{"formula": "m-ZrO2", "case": "Ca–Ta complex (Ca_{Zr}–Ta_{Zr}), charge 0, spin 1/2, about C1 symmetry, nucleus: Zr with 7 O at 2.04 to 2.27 Å, 2.13 Å from the atom with the most spin", "xc": "r2SCAN on HSE06 geometries", "remark": "this charge is never the stable one; the isotropic part lacks core polarization; in a test radical the isotropic part was over 25% off the all-electron value", "anisotropic component (A∥ − A_iso)/2 of the ⁹¹Zr hyperfine tensor [MHz]": 0.48}
{"formula": "ZrHfO4", "sg": "Pc", "case": "Mg–W complex (Mg_{Hf}–W_{Hf}), polar orthorhombic phase, Hf and Zr in alternate (001) planes, charge -2, spin 1, about C1 symmetry, nucleus: Zr with 7 O at 2.03 to 2.26 Å, 3.4 Å from the atom with the most spin", "xc": "HSE06", "remark": "hardly checked against measurements for such a metal; the isotropic part lacks core polarization", "anisotropic component (A∥ − A_iso)/2 of the ⁹¹Zr hyperfine tensor [MHz]": 0.34}